Calculated properties

Compound  Space group  Functional  Result
tetragonal intermetallic Ba₂Ag₃InBi₄  P4̄m2  r2SCAN+rVV10  unscreened Drude ħω_p 4.14 eV; lowest principal unscreened plasma frequency 0.48 eV; energy of the lowest-lying plasmon 10.56 eV; total solar absorptance of an opaque surface 47 %; luminous transmittance T_lum for a 10 nm thin film 26 %; width of the hyperbolic region 0.24 eV
orthorhombic intermetallic MoNiIr₂  Pmmn  r²SCAN  unscreened Drude ħω_p 3.92 eV; lowest principal unscreened plasma frequency 3.22 eV; total solar absorptance of an opaque surface 35 %; luminous transmittance T_lum for a 10 nm thin film 9 %; width of the hyperbolic region 0.00 eV; mean imaginary part of the interband dielectric function from 800 to 2500 nm 52
orthorhombic titanium cobalt nitride (Ti₃CoN)  Cmcm  r²SCAN  unscreened Drude ħω_p 2.47 eV; lowest principal unscreened plasma frequency 1.88 eV; energy of the lowest-lying plasmon 13.96 eV; total solar absorptance of an opaque surface 44 %; luminous transmittance T_lum for a 10 nm thin film 23 %; width of the hyperbolic region 0.00 eV
rhombohedral intermetallic LaMgAg₄Zn₂  R3̄m  r²SCAN  unscreened Drude ħω_p 5.39 eV; lowest principal unscreened plasma frequency 4.02 eV; energy of the lowest-lying plasmon 9.06 eV; −ε_1/ε_2 at 633 nm 1.2; total solar absorptance of an opaque surface 26 %; luminous transmittance T_lum for a 10 nm thin film 37 %
monoclinic rhodium bismuth sulfide (Rh₇Bi₄S₄)  C2/m  r²SCAN  unscreened Drude ħω_p 2.22 eV; lowest principal unscreened plasma frequency 1.95 eV; energy of the lowest-lying plasmon 20.22 eV; total solar absorptance of an opaque surface 46 %; luminous transmittance T_lum for a 10 nm thin film 24 %; width of the hyperbolic region 0.00 eV
tetragonal intermetallic La₂CuZn₃Ga₄  P4̄m2  r²SCAN  unscreened Drude ħω_p 4.84 eV; lowest principal unscreened plasma frequency 4.17 eV; energy of the lowest-lying plasmon 13.38 eV; −ε_1/ε_2 at 633 nm 0.07; total solar absorptance of an opaque surface 40 %; luminous transmittance T_lum for a 10 nm thin film 22 %
orthorhombic intermetallic ScHfCu₆  Pmm2  r²SCAN  unscreened Drude ħω_p 4.31 eV; lowest principal unscreened plasma frequency 3.88 eV; energy of the lowest-lying plasmon 13.72 eV; −ε_1/ε_2 at 633 nm 0.04; total solar absorptance of an opaque surface 40 %; luminous transmittance T_lum for a 10 nm thin film 32 %
Ti3Ni2Si3  Cmcm  r²SCAN  unscreened Drude ħω_p 2.96 eV; lowest principal unscreened plasma frequency 2.54 eV; energy of the lowest-lying plasmon 18.98 eV; total solar absorptance of an opaque surface 47 %; luminous transmittance T_lum for a 10 nm thin film 24 %; width of the hyperbolic region 0.00 eV